Computed values

* AgRhMg6 (I4/mmm), v(Rh)^{×}, 72-atom simulation cell, with respect to the elemental phases: hybrid DFT (HSE06) (remark: doubtful: it includes the strain energy of another functional's geometry) E_form 1.79 eV
* Nb2Se3 (P3m1), isolated sheet, thickness of 3 layers: HSE06+D3(BJ) (remark: doubtful) work function φ 5.32 eV
* Al7Ti6 (R-3m), v(Al)^{×} (6-fold site), calculated in a cell of 52 atoms: DFT (r2SCAN) density of states N(E) averaged over approximately E_F ± 0.4 eV 0.657 states/eV per atom
* Sn3Co2Mn (Cmmm): rMS-RPBEl density of states N(E) averaged over approximately E_F ± 0.4 eV 0.575 states/eV per atom, spin polarization ratio near the Fermi energy 1.09 %, largest local magnetic moment (spin contribution) 3.109 μ_B
* Ni4W(101) surface (I4/m), 9.0 Å thick layer: HISS calculated bandgap 0.00 eV
* cesium strontium fluoride (CsSrF3) (P4/mbm): r2SCAN0 calculated max. energy gap near E_F 9.664 eV, calculated HOMO-LUMO gap 9.664 eV
* AlIn4P4Sb(11-20) surface (Cm), 4.2 Å thick layer: DFT (r2SCAN) E_vac − E_CBM 3.57 eV
* NiCo2TiSi2 (Pmn2_1), v(Co)^{×} (4-fold site), 24-atom simulation cell, with respect to the elemental phases: hybrid DFT (HSE06) (remark: doubtful: it includes the strain energy of another functional's geometry) E_form 0.85 eV
* ZnMg3Si2O8 (P-3m1), In(Si), sublattice concentration 1/6: PBEsol+D3 (remark: doubtful: it includes the strain energy of another functional's geometry) substitutional energy 6.98 eV
* Ti5TaIr2 (P-4m2), Ni substituting for Ir, 1 in 8: hybrid DFT (HSE06) substitutional energy 2.12 eV
* MoZrO4(100) surface (Cmmm), 6.7 Å thick layer: PBEsol+SOC (remark: doubtful: it includes the strain energy of another functional's geometry) surface energy 0.92 J/m^2
* Zr2Ga (P63/mmc), (10-10) surface, 12.5 Å film: PET-OMat-S (machine-learned potential) surface energy 1.75 J/m^2
* FeHfGe(001) surface (P4/nmm), 12.4 Å thick layer: DFT-LDA work function φ 3.71 eV
* CuAu2Sc3 (P4/mmm): DFT-LDA calculated bandgap 0.00 eV
* rhombohedral TaBiBa2O6, Ta(Ba)^{×}, 40-atom simulation cell, with respect to the elemental phases: DFT (PBEsol) (remark: doubtful) E_form 4.73 eV
* HPbOI, P substituting for O in a sheet, 16.7% P: HSEsol calculated HOMO-LUMO gap 0.000 eV